| crystal | symmetry | case | method | magnetic moment [μB per atom] |
|---|---|---|---|---|
| rhombohedral Hf<sub>2</sub>VS<sub>3</sub>Se<sub>3</sub> | R3, no. 146 | - | r²SCAN+rVV10+SOC | 0.12 |
| TiPdIn | Cmcm | - | LDA | 0.07 |
| rhombohedral NiSiO<sub>3</sub> | R-3, no. 148 | -2.25% strain along [0001], no Poisson relaxation | SCAN | 0.40 |
| Y2TiInN | P4/mmm | on the lattice of Y2HfInN | r²SCAN+rVV10 | 0.33 |